With r²SCAN ΔSCF on r²SCAN+rVV10 geometries, we obtain for a surface Ir atom (bonded to 9 Ir, and to Ti and I of the adsorbate; 0.1 Å above the adsorbate-free surface's top heavy atom; one of 3 alike) beside intact adsorbed TiI4 on clean Ir(111) surface (adsorption density 0.98 nm⁻²) (remark: its lab check passed, but had no case like this; partly dissociated, with a bond stretched by over 18%; at best metastable, as a reacted form is lower) an Ir 4f7/2 core-level binding energy (CLBE, Fermi-level reference, aligned to one measured peak) of 60.49 eV, an EB(Ir 4f7/2) − EB(substrate Ir 4f7/2) of -0.32 eV, an initial-state part of BE(Ir 4f7/2) − BE(substrate Ir 4f7/2) of -0.39 eV and a final-state relaxation term in BE(Ir 4f7/2) − BE(substrate Ir 4f7/2) of 0.07 eV.